Calculated properties

| Compound | Space group | Theory | Result |
|---|---|---|---|
| SrSbO$_2$Te | Cmcm | r2SCAN meta-GGA | electron DOS mass m$_{de}$ 2.9 mₑ; CB effective density of states at 300 K 1.3e+20 cm^-3; CB1–CB2 separation within the CBM spin channel 0.00 eV; effective mass of a hole (m*$_h$) 0.30 mₑ; density of states effective mass of holes 2.8 mₑ; N$_V$ (300 K) 1.2e+20 cm^-3 |
| CsK$_2$NbO$_4$ | I$\bar{4}$2m | r2SCAN meta-GGA | electron DOS mass m$_{de}$ 0.58 mₑ; CB effective density of states at 300 K 1.1e+19 cm^-3; energy separation to the next conduction band 1.56 eV; effective mass of a hole (m*$_h$) 11 mₑ; density of states effective mass of holes 16 mₑ; N$_V$ (300 K) 1.6e+21 cm^-3 |
| Na$_5$TaO$_5$ | C2/c | r2SCAN meta-GGA | electron DOS mass m$_{de}$ 0.54 mₑ; CB effective density of states at 300 K 9.9e+18 cm^-3; energy separation to the next conduction band 0.89 eV; effective mass of a hole (m*$_h$) 10 mₑ; density of states effective mass of holes 11 mₑ; N$_V$ (300 K) 8.6e+20 cm^-3 |
| VP$_3$O$_9$ | P2$_1$2$_1$2$_1$ | r2SCAN+U | electron DOS mass m$_{de}$ 12 mₑ; CB effective density of states at 300 K 1e+21 cm^-3; CB1–CB2 separation within the CBM spin channel 0.00 eV; absolute energy difference between the majority- and minority-spin conduction band edges 1.28 eV; effective mass of a hole (m*$_h$) 45 mₑ; density of states effective mass of holes 13 mₑ |
| BaCeAgSe$_2$S | Cmcm | r2SCAN+rVV10 | electron DOS mass m$_{de}$ 0.85 mₑ; CB effective density of states at 300 K 2e+19 cm^-3; CB1–CB2 separation within the CBM spin channel 0.19 eV; density of states effective mass of holes 25 mₑ; N$_V$ (300 K) 3.1e+21 cm^-3; splitting between the top valence band and the next same-spin band 0.00 eV |
| Rb$_2$U$_2$O$_7$ | P2$_1$/c | r2SCAN meta-GGA | electron DOS mass m$_{de}$ 11 mₑ; CB effective density of states at 300 K 9.6e+20 cm^-3; energy separation to the next conduction band 0.00 eV; effective mass of a hole (m*$_h$) 3.6 mₑ; density of states effective mass of holes 3.6 mₑ; N$_V$ (300 K) 1.7e+20 cm^-3 |
| C$_{12}$H$_7$N$_3$OS | Cc | r2SCAN+rVV10 | electron DOS mass m$_{de}$ 6.5 mₑ; CB effective density of states at 300 K 4.2e+20 cm^-3; energy separation to the next conduction band 0.02 eV; effective mass of a hole (m*$_h$) 7.2 mₑ; density of states effective mass of holes 5.0 mₑ; N$_V$ (300 K) 2.8e+20 cm^-3 |
| Ba$_2$CaB$_6$O$_{12}$ | R$\bar{3}$ | r2SCAN meta-GGA | electron DOS mass m$_{de}$ 0.58 mₑ; CB effective density of states at 300 K 1.1e+19 cm^-3; energy separation to the next conduction band 1.17 eV; effective mass of a hole (m*$_h$) 3.2 mₑ; density of states effective mass of holes 9.6 mₑ; N$_V$ (300 K) 7.4e+20 cm^-3 |
| MgO | Ibam | r2SCAN meta-GGA | electron DOS mass m$_{de}$ 0.41 mₑ; CB effective density of states at 300 K 6.6e+18 cm^-3; energy separation to the next conduction band 1.67 eV; effective mass of a hole (m*$_h$) 1.1 mₑ; density of states effective mass of holes 1.3 mₑ; N$_V$ (300 K) 3.8e+19 cm^-3 |
| SbP$_3$O$_9$ | Cc | r2SCAN meta-GGA | electron DOS mass m$_{de}$ 1.8 mₑ; CB effective density of states at 300 K 6e+19 cm^-3; energy separation to the next conduction band 0.49 eV; effective mass of a hole (m*$_h$) 10 mₑ; density of states effective mass of holes 11 mₑ; N$_V$ (300 K) 9.2e+20 cm^-3 |
| CsAgOsBr6 | P312 | r2SCAN+rVV10 | electron DOS mass m$_{de}$ 12 mₑ; CB effective density of states at 300 K 1.1e+21 cm^-3; CB1–CB2 separation within the CBM spin channel 0.06 eV; effective mass of a hole (m*$_h$) 4.2 mₑ; density of states effective mass of holes 5.1 mₑ; N$_V$ (300 K) 2.9e+20 cm^-3 |
| Ag3MnF6 | P21/c | r2SCAN+U | electron DOS mass m$_{de}$ 3.5 mₑ; CB effective density of states at 300 K 1.7e+20 cm^-3; CB1–CB2 separation within the CBM spin channel 0.05 eV; absolute energy difference between the majority- and minority-spin conduction band edges 0.23 eV; effective mass of a hole (m*$_h$) 2.1 mₑ; density of states effective mass of holes 1.4 mₑ |